At the r²SCAN+rVV10 level, C12H9NO4S2 (space group P-1) shows an energy above hull of 294 meV/atom, a cohesive energy of 5.05 eV/atom and a density of 1.70 g/cm³.

At the r²SCAN+U shifted to the HSE06 gap level, orthorhombic Cr2SnTeO8 (space group Cmmm) shows a refractive index at 589 nm (along a) of 2.10, a refractive index at 589 nm (along b) of 2.03 and a refractive index at 589 nm (along c) of 2.18.

According to r²SCAN+U, Ba2FeV2O8(OH) (space group P21/m) has a shear modulus of 40.5 GPa, a Young's modulus of 104 GPa, a Poisson ratio of 0.29, a density of 4.66 g/cm³, a hydrostatic bulk modulus of 80.8 GPa and a universal anisotropy index of 0.26.

According to r2SCAN, rhombohedral Na2ZnTi3O8 (space group R3m) has a formation energy of -2.8 eV/atom.

According to r²SCAN+rVV10, Cs2Ac2NpS6 (space group C2/m) has a formation energy of -2.1 eV/atom.

According to r²SCAN+U, triclinic V2(PO4)(P2O7) (space group P-1) has a nearest neighbours (P–O) of 1.50 Å and a nearest neighbours (V–O) of 1.78 Å.

At the r²SCAN+rVV10 level, tetragonal KSn2Br5 (space group I4/mcm) shows an electron mass (in the ab plane) of 0.29 m_e and an electron mass (along c) of 49 m_e.

At the r2SCAN level, hexagonal Hf4GaAlC2 (space group P-6m2) shows an electrons per atom (filled shells, Al 3p) of 2.3, a band centre from the Fermi level (filled shells, Al 3p) of -2.24 eV, an electrons per atom (filled shells, C 2p) of 3.3 and a band centre from the Fermi level (filled shells, C 2p) of -3.48 eV.

According to r2SCAN, tetragonal LaCuGeF (space group P4/nmm) has a nearest neighbours (Cu–Ge) of 2.42 Å and a nearest neighbours (La–F) of 2.60 Å.

According to r²SCAN shifted to the HSE06 gap, monoclinic LiH3As2O7 (space group C2/m) has an onset of direct absorption at 1 per μm of 6.04 eV, a calculated onset above band gap of 0.32 eV, an onset of direct absorption at 10 per μm of 6.70 eV, a direct absorption at 589 nm of 0.00 per μm and an efficiency of an ideal solar cell 0.5 μm thick by direct absorption of 0.0 %.

According to r²SCAN+U, monoclinic VSbF5 (space group C2/c) has an energy above hull of 135 meV/atom, a density of 4.17 g/cm³ and a formation energy with spin-orbit coupling of -2.633 eV/atom.

At the r2SCAN level, monoclinic W2CoPt8 (space group C2/m) shows a field gradient Vzz (W) of 4.42 ×10²¹ V/m², a field gradient's asymmetry (W) of 0.06, a field gradient Vzz (Co) of 5.32 ×10²¹ V/m², a field gradient's asymmetry (Co) of 0.43, a quadrupole coupling size (Co) of 54.1 MHz and a highest NQR line (Co) of 11.4 MHz.

According to r2SCAN, tetragonal Pt2PdAl (space group P4/mbm) has an interband ε2 (0.5 eV) of 45, an interband ε2 (0.75 eV) of 41, an interband ε2 (1 eV) of 32, an interband ε2 (1.25 eV) of 36, an interband ε2 (1.5 eV) of 28 and an interband ε2 (2 eV) of 24.

At the r²SCAN+U shifted to the HSE06 gap level, Ba3CaMo2O9 (space group C2) shows a refractive index at long wavelengths of 2.31, an electronic permittivity of 5.32, a refractive index at 589 nm of 2.29, a birefringence at long wavelengths of 0.028, a birefringence at 589 nm of 1.009 and an onset of direct absorption at 1 per μm of 1.88 eV.

At the r²SCAN+rVV10 level, orthorhombic Ba5P2O2 (space group Fmmm) shows an elastic constant (C44) of 18.0 GPa, an elastic constant (C55) of 19.5 GPa and an elastic constant (C66) of -0.4 GPa.

According to r2SCAN, trigonal CaMg5As4 (space group P-3m1) has a hole mass (in the ab plane) of 1.2 m_e and a hole mass (along c) of 0.15 m_e.